First-principles data

Crystal	Space group	Case	Method	Remark	E_vac − E_CBM [eV]
rhombohedral calcium stannate(101̄1) surface	R3̄	9.1 Å film	LDA	-	3.15
monoclinic barium azide(010) surface	P2₁/m	6.5 Å film	MS1	-	0.92
monoclinic cesium gold selenide (CsAuSe₃)	C2/c	(001) facet, 7.1 Å film	BLYP	-	2.75
monoclinic indium gallium telluride (InGaTe₃)	C2	(100) facet, 6.4 Å film	HSE06	-	4.61
trigonal Hg₂Zn₂S₃Te(112̄0) surface	P3m1	8.1 Å film	LDA	-	4.42
NiBiSe	P213	(001) surface, 6.1 Å film	HISS	-	4.47
copper tin chloride (Cu₂SnCl₆)	-	substitutional gold impurity at the copper site in a sheet, 1 in 8	PBEsol	-	5.24
monoclinic gallium tantalate(001) surface	C2/m	12.8 Å film	HSE06	-	2.66
rhombohedral magnesium orthovanadate(0001) surface	R3̄m	13.7 Å film	LDA+U	-	5.54
hafnium titanium platinum selenide (HfTiPt₂Se₈)	-	sheet	AM05	doubtful	4.49
orthorhombic cadmium zinc oxide (CdZnO₂)	Cmc2₁	(010) facet, 6.3 Å film	HSE06	-	4.51
orthorhombic GaAlAsSb(100) surface	Pmm2	18.8 Å film	HSE06	-	3.93
hexagonal barium silver phosphide (BaAgP)	P6₃/mmc	(112̄0) facet, 8.9 Å film	r²SCAN+SOC	-	2.46
orthorhombic Hg₃S₂Se(010) surface	Cmc2₁	10.9 Å film	HISS+SOC	-	4.70
MgPbS2	R-3m	(11-20) surface, 7.8 Å film	r2SCAN	-	2.95
monoclinic CsC₂N₅(001) surface	C2/c	9.0 Å film	HSE06	-	1.44
tetragonal zirconium molybdenum oxide (ZrMoO₄)	I4₁/amd	(110) facet, 8.8 Å film	r2SCAN	-	2.95
BaMgSi	Pnma	(010) surface, 9.5 Å film	PBEsol+D3	-	2.22
hexagonal Cd₃SSe₂(101̄0) surface	P6₃mc	11.0 Å film	HSE06	-	4.20
monoclinic Ga₃BNAs₃(010) surface	Cm	9.1 Å film	r²SCAN+rVV10	-	4.31
orthorhombic Ba₂MgAsSb(100) surface	Cmc2₁	7.1 Å film	PBEsol	-	3.29
Ba2GeO2S2	P21/m	(010) surface, 12.2 Å film	r²SCAN+D3(BJ)	-	2.37
GaAl4As5	I-4m2	(100) surface, 4.0 Å film	r²SCAN+D4	-	3.63
orthorhombic cesium rubidium iodide (CsRb₄I₅)	Immm	(001) facet, 13.0 Å film	r2SCAN	-	1.31
monoclinic CdSbSe₂I(100) surface	C2/m	13.5 Å film	HISS+SOC	-	4.56
potassium sodium vanadium selenide (KNa₂VSe₄)	-	(100) film, about 11 Å thick (on the ordered crystal's own axes), with S for the outermost Se	LDA	-	4.45
tetragonal indium gallium telluride (InGaTe₂)	I4/mcm	(101) facet, 5.2 Å film	PBEsol	-	4.24
hexagonal tin zinc telluride (SnZnTe₂)	P6₃mc	sheet, 2 layers	r²SCAN+D3(BJ)	doubtful	5.55
tetragonal indium phosphate(100) surface	I4̄	7.8 Å film	PBEsol	-	4.93
tetragonal K₂MnCl₄Br₂(101) surface	I4/mmm	11.3 Å film	vdW-DF-C09	-	5.21
gadolinium vanadate	-	(100) film, about 7 Å thick, with Se for the outermost O	PBEsol	-	4.70
rhombohedral lithium copper chloride (Li₃CuCl₄)	R3m	(112̄0) facet, 5.7 Å film	r²SCAN+D3(BJ)	-	2.21